Simulation summary

Within r²SCAN+rVV10, a surface O atom (bonded to H and Hf, and to C of the adsorbate; donating an H bond to O; 0.4 Å below the adsorbate-free surface's top heavy atom) beside intact adsorbed MeCHO on am-HfO2 with a surface OH concentration of 6.7 per nm² (0.84 nm⁻² coverage) (remark: one small patch, and a learned potential made the glass; a bond of the surface opens) is found to have a bond length O-H of 0.99 Å, a bond length O-Hf of 2.35 Å, a bond length O-C (to the adsorbate) of 1.45 Å and a hydrogen-bond length from H to its acceptor (donated to O) of 1.73 Å.